Calculated properties

One N2 molecule in glassy TiSi2O6 (site of lowest insertion energy in one supercell, nearest atom of the unperturbed glass 2.55 Å from its center, tightest contact N–Ti 2.40 Å) was studied in r2SCAN+rVV10 (remark: not checked against measurements; a learned potential made the glass), where its E_sol (vs. free gas, < 0 if bound) equals -0.22 eV and its solution-energy zero-point correction ΔE_ZPE equals 0.06 eV. Boron at the gallium position in indium gallium zinc oxide (ZnInGaO4) (R3m) (ordered model, charge q = 0, n_def = 1×10²⁰ cm⁻³) was studied in HSE06 (partly with r2SCAN force constants) + T-matrix and Boltzmann transport (remark: the same calculation in r2SCAN missed its lab check; the real, disordered material conducts heat much less well), where its average phonon-defect scattering rate at 1.5 THz due to the mass difference only equals 0.32 ns⁻¹, its average phonon-defect scattering rate at 3 THz due to the mass difference only equals 1.0 ns⁻¹ and its average phonon-defect scattering rate at 4 THz due to the mass difference only equals 3.5 ns⁻¹. Within RPBE, H diffusion along the Σ3 (112)[1-10] symmetric tilt grain boundary in fcc Cu (remark: the same calculation in r2SCAN missed its lab check) is found to have a H interstitial migration barrier along [1-10] of 0.16 eV and a H interstitial migration barrier along [11-1] of 0.37 eV. Within HSE06 on r2SCAN geometries, a Ga atom (with a share of the trapped electrons; neighbours O at 1.85, 1.85 and 1.95 Å; nearest metal In at 2.71 Å; 2.54 Å from the defect) at an O vacancy holding one H (charge -1; as H on metal; the missing O was bonded to 1 In and 2 Ga; nearest metals Ga at 1.9 Å, In at 2.0 Å, Ga at 2.5 Å, Zn at 2.7 Å and In at 3.1 Å) in non-crystalline In–Ga–Zn oxide with [In]:[Ga]:[Zn] = 1:2:1 (remark: such values missed their lab check; a learned potential made the glass; metals trap two of the electrons, and in HSE06 such forms are almost never as stable as charge +1; includes a lasting rearrangement of the glass; the sign means little, as η is near 1) is found to have a C_Q(⁷¹Ga) of 12.1 MHz and an asymmetry ηQ of the quadrupole coupling tensor of 0.87. a free-standing (011) film of 12 cation layers cut from polar orthorhombic (Pca21) ZrO2 (polar axis c, bare) was studied in r2SCAN+rVV10 (remark: not checked against measurements; it may have no barrier to the lower form; only metastable), where its polar displacement ratio u_mid/u_bulk (mid-film component along u_bulk) equals 67 %, its magnitude of the in-plane cation off-centering relative to the anions at the slab center equals 0.201 angstrom and its polar displacement of cations relative to anions at the film center, toward the positive surface equals 0.074 angstrom. A Zn atom (in C2H5Zn; bonded to C, and to 2 C and 2 Si of the surface) of reacted ZnEt2 (split into C2H5Zn (on C and Si) and C2H5 (on Si)) on 4H-SiC (11-20), clean (surface coverage 0.93 nm⁻²) was studied in PBEsol ΔSCF on r2SCAN+rVV10 geometries (remark: not checked against measurements; other products may be lower), where its Zn 2p3/2 binding energy shift with respect to the Zn atom bonded to 2 C in ZnEt2 vapour equals -0.79 eV. A Zn atom (neighbours O at 1.91, 2.07, 2.21 and 2.24 Å; H at 1.68 Å; nearest metal Zn at 2.64 Å; 1.68 Å from the defect) at interstitial H (charge -1; as H on metal; nearest metals Zn at 1.7 Å, Zn at 1.7 Å, Ga at 2.6 Å, Ga at 3.0 Å and Zn at 3.4 Å) in amorphous Ga-Zn-O with Ga:Zn = 1:1 was studied in r2SCAN (remark: such values missed their lab check; a learned potential made the glass; the structure isn't a minimum in HSE06; usually not the lowest form at this charge; the sign means little, as η is near 1), where its ⁶⁷Zn quadrupole coupling constant (C_Q) equals -17.6 MHz and its asymmetry ηQ of the quadrupole coupling tensor equals 0.96. A surface Au atom (bonded to 9 Au, and to Cl of the adsorbate; level with the adsorbate-free surface's top heavy atom; one of 3 alike) beside the adsorbed product of the step SiH2Cl2 → SiH2Cl* + Cl* on bare Au(111) (coverage 0.86 per nm²) was studied in RPBE ΔSCF on r2SCAN+rVV10 geometries (remark: its lab check passed, but had no case like this; the real surface's full reconstruction is left out; the product may have lower forms), where its binding energy of the Au 4f7/2 photoemission line (zero at the Fermi level, calibrated using one measured line) equals 83.55 eV and its ΔBE(Au 4f7/2) vs. the substrate peak equals -0.39 eV.